When BaTaNO2 in Imma is calculated with DFT-r2SCAN, the formation energy is -2.68 eV/atom. When Ba6Ni5O15 (barium nickel oxide) in R32 (under 9 GPa) is calculated with DFT-HSE06, the magnetic moment is 0.08 μB/atom.